DFT results

| compound | case | theory | remark | result |
|---|---|---|---|---|
| a-Al2O3 with OH coverage of 7.2 nm⁻² | I atom (bonded to Ti; accepting an H bond from O; one of 3 alike) of intact adsorbed TiI4, surface coverage 0.90 nm⁻² | r2SCAN ΔSCF on r2SCAN+rVV10 geometries | not checked against measurements; one small patch, and a learned potential made the glass; the surface is metastable, as it has a lower form; partly dissociated, with a bond stretched by over 18%; a bond of the surface opens | core-level I 3d5/2 binding-energy shift (relative to I bonded to Ti in gaseous titanium tetraiodide) -2.27 eV; initial-state part of the I 3d5/2 shift (relative to I bonded to Ti in gaseous titanium tetraiodide) -1.43 eV; final-state (screening) part of the I 3d5/2 shift (relative to I bonded to Ti in gaseous titanium tetraiodide) -0.84 eV |
| bare Ir(111) | I atom (bonded to 3 Ir of the surface) of reacted HfI4 (split into HfI3 (on Ir) and I (on Ir)), coverage 0.98 per nm² | PBEsol ΔSCF on r2SCAN+rVV10 geometries | not checked against measurements; other products may be lower | I 3d5/2 BE shift (after adding the work function of the surface without adsorbates, reference: I attached to Hf in HfI4 vapor) -0.80 eV |
| HfO2(-111) (monoclinic, hydroxylated, 2.3 terminal OH nm⁻² + 2.3 bridging OH nm⁻²) | I atom (bonded to Hf, and to Hf of the surface; one of 3 alike) of intact adsorbed HfI4, surface coverage 0.76 nm⁻² | HSE06 ΔSCF on r2SCAN+rVV10 geometries | not checked against measurements; at best metastable, as a reacted form is lower; a bond of the surface opens | I 3d5/2 CLS vs. Hf-bonded I in gas-phase HfI4 -1.57 eV |
| pristine NiAl (110) facet | I atom (bonded to Si, and to Ni of the surface) of intact adsorbed SiI4, surface coverage 1.08 nm⁻² | RPBE ΔSCF on r2SCAN+rVV10 geometries | not checked against measurements; at best metastable, as a reacted form is lower | I 3d5/2 BE shift (after adding the work function of the surface without adsorbates, reference: I attached to Si in SiI4 vapor) -1.63 eV |